Within r2SCAN, of the electrons alone, at long wavelengths, RuAs₂O₆ (P-31m, No. 162) is found to have a refractive index n of 2.574 and an optical birefringence of 0.016.
Within PBEsol, Reuss's bound at 300 K, RuLaPO (P4/nmm, No. 129) is found to have a Reuss-averaged bulk modulus at room temperature (PBEsol) of 106 GPa.
Within an optimally tuned hybrid (PBE-based, with a spin-orbit correction), LaTlF₄ (P4/mmm, No. 123) is found to have a calculated difference between the minimum direct gap and the fundamental gap with the optimally tuned hybrid functional of 0.54 eV.
Within an independent-particle absorption spectrum (r2SCAN+rVV10, shifted to HSE06's gap), Sb2SiS2F6 (C2) is found to have a 589 nm birefringence of 0.108, an index of refraction n for 589 nm light of 2.05 and a calculated optical absorption edge minus bandgap of 0.34 eV.
Sn₂Cu₂Th (P4/nmm, No. 129) was studied in r2SCAN, where its total magnetic moment per atom equals 0.00 μB/atom.
Within r2SCAN, BaYbIn2Sn2 (P-6m2) is found to have an atomic volume of 31.5 A^3/atom.
bismuth oxybromide (BiOBr) (Pnma, No. 62) was studied in HSE06, where its calculated E_gap equals 3.62 eV. Experiment gives BiOBr (P4/nmm) a band gap of 2.75 eV (indirect).
Within r2SCAN+rVV10, LiCa3N (P63/mmc) is found to have a total magnetic moment per atom of 0.00 μB/atom.
Pb₄B₅P₅O₂₄ (R3, No. 146) was studied in r2SCAN, of the electrons alone, at long wavelengths, where its refractive index n equals 1.760 and its optical birefringence equals 0.001.
Within PBEsol, for the best-conducting or the mean polarisation, AlHg₂Mg₂ (P3, No. 143) (wavelength: 350, thickness: 10) is found to have an E_pl of the lowest plasmon mode (best-conducting or average polarization) of 10.56 eV.
Co₂YGe₂ (I4/mmm, No. 139) was studied in PBEsol, where its ρ(300 K) equals 17.1 μΩ·cm.
Within a calculation of effective masses (r2SCAN on HSE06's structure, without spin-orbit coupling), ilmenite-type magnesium metagermanate (R-3, No. 148) is found to have a direction-averaged hole mass of 3.41 mₑ, a m*_DOS,e of 0.36 mₑ, a minimum directional electron effective mass of 0.35 mₑ, a largest principal value of the conduction-band effective mass tensor of 0.40 mₑ, an interband spacing to the next-higher band at the electron band edge of 3.06 eV and a m*_DOS,h of 10.87 mₑ.
Within r2SCAN+rVV10, Sn₃KSbTe₅ (R-3m, No. 166) is found to have a D_calc of 5.76 g/cm³, a formation energy with respect to competing phases of 0 meV per atom and a cohesive energy (E_coh) of 3.08 eV per atom.
Sr₂AsCl (R-3m, No. 166) was studied in G0W0 with spin-orbit coupling, where its calculated E_gap equals 2.49 eV.
Ga₄Ni₄Nb (P6₃/mmc, No. 194) was studied in PBEsol, where its full-QHA α_V/3 at room temperature (PBEsol) equals 12.1 10⁻⁶/K, its fraction of the positive thermal expansion canceled by negative-Grüneisen modes at room temperature (PBEsol) equals 0.0 % and its B(0 K)·[α_V(300 K)/3]² calculated with PBEsol equals 20.6 J/(m³ K²).
LuHBr (R-3m, No. 166) was studied in r2SCAN+rVV10, where its LSPR quality factor −ε′/ε″ (λ = 633 nm) equals 0.00, its spectral reflectance at 633 nm equals 25 % and its luminous transmittance T_lum at a film thickness of 10 nm equals 57 %.
Li5Mg3Pd5Ge5 (R3m) was studied in PBEsol, where its ΔE_f equals -0.53 eV per atom.
SrBrCl (P4/nmm, No. 129) was studied in r2SCAN, where its total magnetic moment per atom equals 0.00 μB/atom.
Cs₂SiCl₆ (Fm-3m, No. 225) was studied in r2SCAN+rVV10, where its total magnetic moment per atom equals 0.00 μB/atom.
ScTi2B6 (P6/mmm) was studied in r2SCAN, fully quasi-harmonic, where its mean linear thermal expansion coefficient at room temperature within the full quasi-harmonic approximation (r2SCAN) equals 5.4 10⁻⁶/K.
Within a learned potential, Reuss's bound at 300 K, on a structure that the potential relaxed and DFT didn't, Zn₃Ag₄Tm₂ (C2/m, No. 12) is found to have a bulk modulus in the Reuss approximation at room temperature computed with a machine-learned force field of 84.9 GPa.
GaInBaP₂ (P-6m2, No. 187) was studied in r2SCAN, where its atomic volume equals 26.0 A^3/atom.
ZrHgPbS₄ (I-4, No. 82) was studied in r2SCAN with spin-orbit coupling, where its energy gap from the r2SCAN meta-GGA with spin-orbit interaction equals 0.88 eV.
Within r2SCAN, Be₂IrB₂ (P4/nmm, No. 129) is found to have a total magnetic moment per atom of 0.00 μB/atom.